Calculations on Sr2CrTiO6 (space group Fm-3m) with r2SCAN+rVV10 yield a density of states within about 0.2 eV of the Fermi level of 0.365 states/eV per atom, a spin polarisation near the Fermi level of 100 % and a largest spin moment on one atom of 2.044 μB.
With r2SCAN+rVV10, we obtain for CrTiHfN3 (space group P3m1) (+2.4% uniaxial strain along [0001]) a density of states within about 0.4 eV of the Fermi level of 0.278 states/eV per atom and a largest spin moment on one atom of 2.512 μB.
Calculations on Ge3Si3N8 (space group R3) (-3.6% (0001) biaxial strain, out-of-plane dimension fixed) with DFT (PBEsol) (remark: doubtful) yield an energy relative to the unstrained cell of 52.89 meV/atom.
With DFT (r2SCAN), we obtain for KFeTiF6 (space group Imma) a largest spin moment on one atom of 3.720 μB.